Within HSE06 (partly with r2SCAN force constants) + T-matrix and Boltzmann transport, an interstitial Na atom in diamond cubic silicon (charge +1, no free-carrier scattering, 1e20 defects/cm³, 300 K, relaxation-time approximation) (remark: the same calculation in r2SCAN missed its lab check on dopants that give free carriers) is found to have a 50% accumulation frequency of the lattice thermal conductivity of 1.9 THz and a Λph at 50% cumulative κph of 1300 nm.

Within HSE06 (partly with r2SCAN force constants) + T-matrix and Boltzmann transport, a H-for-N substitution in w-aluminum nitride (charge -1, 1 unpaired electron, H relaxed off the site, like an interstitial beside a vacancy, no free-carrier scattering, 1e20 defects/cm³, 300 K, relaxation-time approximation) (remark: the same calculation in r2SCAN missed its lab check on dopants that give free carriers; the defect's scattering is probably a little low; leaves out scattering by the defect's spin or reorientation; the change in the bonds probably reaches beyond the atoms calculated; from a small supercell, whose images affect the defect strongly; rough, as a distortion around the defect is nearly unstable) is found to have a 50% accumulation frequency of the lattice thermal conductivity of 5.4 THz and a Λph at 50% cumulative κph of 65 nm.

A Zn-for-Si substitution in 4H-silicon carbide (4H polytype, hexagonal (h) Si site, charge -2, no free-carrier scattering, 1e20 defects/cm³, 300 K, relaxation-time approximation) was studied in r2SCAN + T-matrix and Boltzmann transport (remark: this method missed its lab check on dopants that give free carriers; the defect's scattering is probably a little low), where its 50% accumulation frequency of the lattice thermal conductivity equals 2.6 THz and its Λph at 50% cumulative κph equals 1700 nm.

Within PBEsol (partly with r2SCAN force constants) + T-matrix and Boltzmann transport, interstitial As in beta-Si3N4 (P63/m) (charge +2, 1 unpaired electron, no free-carrier scattering, 1e20 defects/cm³, 300 K, relaxation-time approximation) (remark: the same calculation in r2SCAN missed its lab check on dopants that give free carriers; the defect's scattering is probably a little low; leaves out scattering by the defect's spin or reorientation; this method makes the pure crystal's conductivity far too high; rough, as an atom is too loosely held to be harmonic) is found to have a 50% accumulation frequency of the lattice thermal conductivity of 4.7 THz and a Λph at 50% cumulative κph of 150 nm.

An interstitial As atom in periclase (magnesium oxide) (charge +3, no free-carrier scattering, 1e20 defects/cm³, 300 K, relaxation-time approximation) was studied in HSE06 (partly with r2SCAN force constants) + T-matrix and Boltzmann transport (remark: the same calculation in r2SCAN missed its lab check on dopants that give free carriers; the defect's scattering is probably a little low), where its 50% accumulation frequency of the lattice thermal conductivity equals 5.4 THz and its Λph at 50% cumulative κph equals 19 nm.

A substitutional Zn impurity in diamond (carbon) (charge +1, 3 unpaired electrons, no free-carrier scattering, 1e20 defects/cm³, 300 K, relaxation-time approximation) was studied in r2SCAN + T-matrix and Boltzmann transport (remark: this method missed its lab check on dopants that give free carriers; leaves out scattering by the defect's spin or reorientation), where its 50% accumulation frequency of the lattice thermal conductivity equals 11 THz and its Λph at 50% cumulative κph equals 190 nm.

Er on Ga's site in wurtzite GaN (P63mc) (neutral, 1e20 defects/cm³, 300 K, relaxation-time approximation) was studied in PBEsol (partly with r2SCAN force constants) + T-matrix and Boltzmann transport (remark: the same calculation in r2SCAN missed its lab check; from a small supercell, whose images affect the defect strongly), where its 50% accumulation frequency of the lattice thermal conductivity equals 3.4 THz and its Λph at 50% cumulative κph equals 140 nm.

A P-for-Ga substitution in rhombohedral indium gallium zinc oxide (R3m) (ordered model, charge +2, no free-carrier scattering, 1e20 defects/cm³, 300 K, relaxation-time approximation) was studied in HSE06 (partly with r2SCAN force constants) + T-matrix and Boltzmann transport (remark: the same calculation in r2SCAN missed its lab check on dopants that give free carriers; the defect's scattering is probably a little low; the real, disordered material conducts heat much less well), where its 50% accumulation frequency of the lattice thermal conductivity equals 1.6 THz and its Λph at 50% cumulative κph equals 210 nm.

Within HSE06 (partly with r2SCAN force constants) + T-matrix and Boltzmann transport, a Cu-for-In substitution in bixbyite indium(III) oxide (Ia3̄) (S6-symmetric In site, charge +2, no free-carrier scattering, 1e20 defects/cm³, 300 K, relaxation-time approximation) (remark: the same calculation in r2SCAN missed its lab check on dopants that give free carriers; the defect's scattering is probably a little low) is found to have a 50% accumulation frequency of the lattice thermal conductivity of 1.5 THz and a Λph at 50% cumulative κph of 120 nm.

An interstitial Mg atom in zinc-blende GeSi (ordered model, charge +2, no free-carrier scattering, 1e20 defects/cm³, 300 K, relaxation-time approximation) was studied in HSE06 (partly with r2SCAN force constants) + T-matrix and Boltzmann transport (remark: the same calculation in r2SCAN missed its lab check on dopants that give free carriers; the real, disordered material conducts heat much less well), where its 50% accumulation frequency of the lattice thermal conductivity equals 1.8 THz and its Λph at 50% cumulative κph equals 1000 nm.

Within PBEsol (partly with r2SCAN force constants) + T-matrix and Boltzmann transport, an interstitial N atom in α-aluminum oxide (charge -3, no free-carrier scattering, 1e20 defects/cm³, 300 K, relaxation-time approximation) (remark: the same calculation in r2SCAN missed its lab check on dopants that give free carriers; the defect's scattering is probably a little low) is found to have a 50% accumulation frequency of the lattice thermal conductivity of 3.7 THz and a Λph at 50% cumulative κph of 66 nm.

Within r2SCAN + T-matrix and Boltzmann transport, Ta on Ge's site in diamond-cubic Ge (Fd-3m) (charge -1, 2 unpaired electrons, no free-carrier scattering, 1e20 defects/cm³, 300 K, relaxation-time approximation) (remark: this method missed its lab check on dopants that give free carriers; leaves out scattering by the defect's spin or reorientation) is found to have a 50% accumulation frequency of the lattice thermal conductivity of 1.1 THz and a Λph at 50% cumulative κph of 540 nm.

A Ca-for-Zn substitution in wurtzite zinc oxide (P6₃mc) (neutral, 1e20 defects/cm³, 300 K, relaxation-time approximation) was studied in r2SCAN + T-matrix and Boltzmann transport (remark: this method missed its lab check), where its 50% accumulation frequency of the lattice thermal conductivity equals 2.2 THz and its Λph at 50% cumulative κph equals 84 nm.

Within r2SCAN + T-matrix and Boltzmann transport, a Se-for-As substitution in zinc-blende gallium arsenide (charge +1, no free-carrier scattering, 1e20 defects/cm³, 300 K, relaxation-time approximation) (remark: this method missed its lab check on dopants that give free carriers; the defect's scattering is probably a little low) is found to have a 50% accumulation frequency of the lattice thermal conductivity of 1.7 THz and a Λph at 50% cumulative κph of 190 nm.

Within HSE06 (partly with r2SCAN force constants) + T-matrix and Boltzmann transport, a P-for-O substitution in α-beryllium oxide (charge -1, no free-carrier scattering, 1e20 defects/cm³, 300 K, relaxation-time approximation) (remark: the same calculation in r2SCAN missed its lab check on dopants that give free carriers; the defect's scattering is probably a little low; the change in the bonds probably reaches beyond the atoms calculated) is found to have a 50% accumulation frequency of the lattice thermal conductivity of 7.6 THz and a Λph at 50% cumulative κph of 60 nm.

Within PBEsol (partly with r2SCAN force constants) + T-matrix and Boltzmann transport, a La-for-Ga substitution in zinc-blende gallium phosphide (F4̄3m) (neutral, 1e20 defects/cm³, 300 K, relaxation-time approximation) (remark: the same calculation in r2SCAN missed its lab check; from a small supercell, whose images affect the defect strongly; rough, as an atom is too loosely held to be harmonic) is found to have a 50% accumulation frequency of the lattice thermal conductivity of 2.2 THz and a Λph at 50% cumulative κph of 110 nm.